reaction MoOCl4(g) + 3 HCOOH(g) → Mo(s) + 3 CO2(g) + 4 HCl(g) + H2O(g)
functional: CCSD(T) with measured sublimation enthalpies
ΔH(298 K) of reaction: -1.29 eV

reaction RuCp2(g) + 15/2 O3(g) → Ru(s) + 10 CO2(g) + 5/2 H2(g) + 5/2 H2O(g)
functional: ωB97M(2) with measured sublimation enthalpies
remark: the same calculation in ωB97M-V missed its lab check
ΔH(298 K) of reaction: -62.07 eV